With vdW-DF2, we obtain for a SnMgSSe(11-20) slab (space group R3m) (film 5.9 angstroms in thickness) a computed minimum vertical band gap of 1.992 eV.
With r2SCAN, we obtain for the (001) surface of Ge2Si3 (space group C2/m) (5.4 Å film, hydrogen-capped) a film thickness t between the outermost non-hydrogen atom centers of 4.997 Å and a shortest distance between non-H atoms of 2.347 Å.
Calculations on a Hf4N3(11-20) slab (space group R3m) (film 6.4 angstroms in thickness) with r2SCAN yield a work function Φ of 3.58 eV.
With PET-OMat-S (machine-learned potential), we obtain for the V(In)[0] defect in In2Cu3ScO6 (space group C2/m) (36-atom cell, chemical potentials of the pure elements) a defect formation enthalpy ΔHf of 4.78 eV.
With LDA, we obtain for a cubic KBH4(110) slab (space group F-43m) (film 9.4 angstroms in thickness) an ionization potential (IP) of 6.60 eV.
With PBE, we obtain for the V(Si)[0] defect (site 2 of 4) in ordered Si1.5Ge0.5C (space group Pmm2) (24-atom cell, chemical potentials of the pure elements) (remark: doubtful: it includes the strain energy of another functional's geometry) a defect formation enthalpy ΔHf of 0.22 eV.
Calculations on the Li(i)[0] defect in AlSc2N3 (space group Immm) (30-atom cell, chemical potentials of the pure elements) with MS2 (remark: doubtful: it includes the strain energy of another functional's geometry) yield a defect formation enthalpy ΔHf of 2.49 eV.
With LDA (VWN), we obtain for a two-dimensional structure of 1T-SnSe2 (space group P-3m1) (1-layer) a computed energy band gap of 0.63 eV. As measured, SnSe2 (P-3m1) has a band gap of 1.0 eV (n-type).